DFT results

1. In₆P₅As (C222, orthorhombic), biaxial ε_∥ = -0.8%, (001) plane: PBE E_strained − E_unstrained 0.911 meV per atom, average in-plane normal stress (+ tensile, − compressive) -0.677 GPa
2. ZrO2 (P42/nmc), +2.25% shear strain between [110] and [001]: PBEsol E_strained − E_unstrained 0.563 meV per atom, shear stress σ_s 0.720 GPa
3. Mo2Se2TeS, sheet, +1.5% biaxial strain in its plane: CHGNet 0.3.0 (machine-learned potential) E_strained − E_unstrained 2.274 meV per atom, mean normal membrane stress (tension positive) 0.654 N/m
4. VTi₂HfO₈ (P2, monoclinic), biaxial ε_∥ = -0.8%, (010) plane: MACE-MPA-0 (machine-learned potential) E_strained − E_unstrained 1.417 meV per atom, average in-plane normal stress (+ tensile, − compressive) -2.607 GPa
5. YVS6, sheet, +1.2% biaxial strain in its plane: SevenNet-0 (machine-learned potential) E_strained − E_unstrained 1.095 meV per atom, mean normal membrane stress (tension positive) 0.595 N/m
6. defect chalcopyrite cadmium gallium selenide (I4̄, tetragonal), under biaxial strain of -3% in the (001) plane, other dimensions fixed: PET-OMat-S+D3(BJ) (machine-learned potential) E_strained − E_unstrained 12.19 meV per atom, average in-plane normal stress (+ tensile, − compressive) -2.728 GPa
7. ScTaCl8 (P2), +6.75% shear strain between [010] and [100]: LDA E_strained − E_unstrained 4.549 meV per atom, shear stress σ_s 0.954 GPa
8. Co₅Fe₃ (Pmm2, orthorhombic), biaxial ε_∥ = +1.6%, (010) plane: MEAM (force field) E_strained − E_unstrained 8.804 meV per atom, average in-plane normal stress (+ tensile, − compressive) 6.630 GPa
9. HfO2 (P42/nmc), +2% uniaxial strain along [001], other dimensions held: PET-OMAD-S (machine-learned potential) E_strained − E_unstrained 3.792 meV per atom, uniaxial stress σ (positive in tension) 5.366 GPa
10. BaPbSn2O6 (Amm2), +1% biaxial strain in the (001) plane, other dimensions held: PBEsol E_strained − E_unstrained 2.906 meV per atom, average in-plane normal stress (+ tensile, − compressive) 3.320 GPa
11. tetragonal tungsten disilicide, biaxial ε_∥ = -0.5%, (100) plane: MACE-MPA-0 (machine-learned potential) E_strained − E_unstrained 1.376 meV per atom, average in-plane normal stress (+ tensile, − compressive) -3.265 GPa
12. InSc₅N₆ (Cmmm, orthorhombic), biaxial ε_∥ = +0.75%, (100) plane: PBE E_strained − E_unstrained 1.449 meV per atom, average in-plane normal stress (+ tensile, − compressive) 2.764 GPa
13. ZnMg₂O₃ (Immm, orthorhombic), under biaxial strain of +2% in the (010) plane, other dimensions fixed: PBE E_strained − E_unstrained 7.698 meV per atom, average in-plane normal stress (+ tensile, − compressive) 6.301 GPa
14. Mg₂AsBr (R3̄m, rhombohedral), biaxial ε_∥ = +1%, (101̄0) plane: PET-OMAD-S (machine-learned potential) E_strained − E_unstrained 0.698 meV per atom, average in-plane normal stress (+ tensile, − compressive) 0.527 GPa
15. demicheleite-(Br) (bismuth sulfobromide), biaxial ε_∥ = -4.5%, (100) plane: PBE+D3 E_strained − E_unstrained 26.93 meV per atom, average in-plane normal stress (+ tensile, − compressive) -3.767 GPa
16. CdZnSn2O6 (R3), +2.25% uniaxial strain along [0001]: MACE-MPA-0 (machine-learned potential) E_strained − E_unstrained 2.546 meV per atom, uniaxial stress σ (positive in tension) 2.837 GPa
17. cubic CsPbBr3 (Pm-3m), +5.4% shear strain between [110] and [001]: PBE+D3 E_strained − E_unstrained 2.566 meV per atom, shear stress σ_s 0.365 GPa
18. 4H-silicon carbide (P6₃mc, hexagonal), biaxial ε_∥ = +0.5%, (0001) plane: non-SCC DFTB (tight binding) E_strained − E_unstrained 0.858 meV per atom, average in-plane normal stress (+ tensile, − compressive) 2.554 GPa
19. V₂AgLiCs₄O₈ (Cm, monoclinic), uniaxial [100] strain of +1.5%: PBEsol E_strained − E_unstrained 0.274 meV per atom, uniaxial stress σ (positive in tension) 0.394 GPa
20. Ge₂SbAlSe₅ (P3m1, trigonal), under biaxial strain of +1.6% in the (0001) plane, other dimensions fixed: rev-vdW-DF2 E_strained − E_unstrained 4.529 meV per atom, average in-plane normal stress (+ tensile, − compressive) 1.926 GPa
21. rock salt gallium nitride (Fm3̄m, cubic), biaxial ε_∥ = -4.5%, (001) plane: PBE E_strained − E_unstrained 48.39 meV per atom, average in-plane normal stress (+ tensile, − compressive) -19.41 GPa
22. PbTaS₂ (P6₃/mmc, hexagonal), under biaxial strain of -2.4% in the (0001) plane, other dimensions fixed: PET-MAD-S 1.6 (machine-learned potential) E_strained − E_unstrained 15.48 meV per atom, average in-plane normal stress (+ tensile, − compressive) -4.893 GPa
23. ordered Sn₀.₅Si₀.₅O₂ (C2, monoclinic), uniaxial [001] strain of -1%: PBE E_strained − E_unstrained 0.275 meV per atom, uniaxial stress σ (positive in tension) -0.305 GPa
24. WLa₂O₆ (I4̄2m, tetragonal), biaxial ε_∥ = +2%, (001) plane: CHGNet 0.3.0 (machine-learned potential) E_strained − E_unstrained 4.222 meV per atom, average in-plane normal stress (+ tensile, − compressive) 1.867 GPa
25. NiCo₄Si₁₀ (R3̄m, rhombohedral), [11̄00], [0001] shear strain component = +4.5%: GFN1-xTB (tight binding) E_strained − E_unstrained 3.106 meV per atom, shear stress σ_s 1.648 GPa
26. Ga₂InAs₃ (Imm2, orthorhombic), biaxial ε_∥ = +0.5%, (010) plane: PBE E_strained − E_unstrained 0.418 meV per atom, average in-plane normal stress (+ tensile, − compressive) 0.578 GPa
27. Al₃BSb₄ (P4̄3m, cubic), uniaxial [001] strain of -2%: PBE E_strained − E_unstrained 2.037 meV per atom, uniaxial stress σ (positive in tension) -1.197 GPa
28. CdZnS2 (P3m1), +0.75% uniaxial strain along [1-100]: Stillinger-Weber (force field) E_strained − E_unstrained 0.430 meV per atom, uniaxial stress σ (positive in tension) 0.829 GPa
29. Ti4AlN3 (P63/mmc), +3% uniaxial strain along [0001], other dimensions held: PET-MAD-S 1.6+D3(BJ) (machine-learned potential) E_strained − E_unstrained 10.86 meV per atom, uniaxial stress σ (positive in tension) 10.12 GPa
30. ordered CdS₀.₂Se₀.₈ (R3m, rhombohedral), biaxial ε_∥ = +1%, (001) plane: MACE-MPA-0 (machine-learned potential) E_strained − E_unstrained 1.281 meV per atom, average in-plane normal stress (+ tensile, − compressive) 0.697 GPa
31. TaAs (tantalum arsenide) (I4₁md, tetragonal), biaxial ε_∥ = +0.5%, (001) plane: MACE-MPA-0 (machine-learned potential) E_strained − E_unstrained 1.136 meV per atom, average in-plane normal stress (+ tensile, − compressive) 2.087 GPa
32. AlGaNP (Cm, monoclinic), under biaxial strain of -3% in the (010) plane, other dimensions fixed: PET-MAD-S 1.6 (machine-learned potential) E_strained − E_unstrained 26.02 meV per atom, average in-plane normal stress (+ tensile, − compressive) -9.834 GPa